LAK on r2SCAN geometries predicts that an O atom (neighbours Ga at 1.83 Å (which has 3 O), Ga at 1.89 Å (4 O), Zn at 2.13 Å (4 O); 3.15 Å from the defect) at an O vacancy holding one H (charge 0; as H on metal; the missing O was bonded to 3 Ga; nearest metals Ga at 1.7 Å, Ga at 1.9 Å, Ga at 2.2 Å, Zn at 3.1 Å and Ga at 3.1 Å) in amorphous Ga-Zn-O with Ga:Zn = 2:1 (remark: not checked against measurements; a learned potential made the glass; this form is never the stable one in HSE06) has an A_iso(¹⁷O) of -40.0 MHz, a ¹⁷O HFC tensor principal value of least magnitude of -31.1 MHz, a principal value of A(¹⁷O) with the second-largest magnitude of -31.5 MHz and a largest-magnitude principal value of the ¹⁷O hyperfine tensor of -57.3 MHz.
transition-state theory on RPBE with PBEsol's prefactor predicts that a single Al atom adsorbed on Ti(0001) (remark: the same calculation in r2SCAN+rVV10 missed its lab check on barriers; only a scale, as the barrier is under 3 kT) has a hop frequency per pathway in the easiest direction at 100 °C of 2.8e+11 s⁻¹, a hop frequency per pathway in the easiest direction at 250 °C of 6.1e+11 s⁻¹ and a hop frequency per pathway in the easiest direction at 400 °C of 9.5e+11 s⁻¹.
HSE06 (partly with r2SCAN force constants) + T-matrix and Boltzmann transport predicts that vanadium substituting for aluminum in α-Al2O3 (defect density 1e20 cm-3, -1 charge state, 3 unpaired spins, electron-phonon scattering not included) (remark: the same calculation in r2SCAN missed its lab check on dopants that give free carriers; the defect's scattering is probably a little low; leaves out scattering by the defect's spin or reorientation) has a mean phonon-defect scattering rate at 2 THz (force-constant perturbation only) of 0.17 ns⁻¹, a mean phonon-defect scattering rate at 3 THz (force-constant perturbation only) of 0.89 ns⁻¹, a mean phonon-defect scattering rate at 4 THz (force-constant perturbation only) of 3.0 ns⁻¹, a mean phonon-defect scattering rate at 6 THz (force-constant perturbation only) of 19 ns⁻¹, a mean phonon-defect scattering rate at 8 THz (force-constant perturbation only) of 43 ns⁻¹ and a mean phonon-defect scattering rate at 12 THz (force-constant perturbation only) of 93 ns⁻¹.
DFT-r2SCAN predicts that an In atom (bonded to 5 O; 2.21 Å from the defect) at an O vacancy (charge +2; the missing O was bonded to 2 In and 1 Zn; nearest metals In at 2.2 Å, Zn at 2.4 Å, In at 2.4 Å, In at 3.1 Å and Zn at 3.2 Å) in amorphous indium gallium zinc oxide with an atomic ratio of In:Ga:Zn = 2:1:1 (remark: such values missed their lab check, which had only other elements; a learned potential made the glass) has a nuclear quadrupole interaction constant C_Q(¹¹⁵In) of -307 MHz and an asymmetry parameter η of the electric field gradient tensor of 0.55.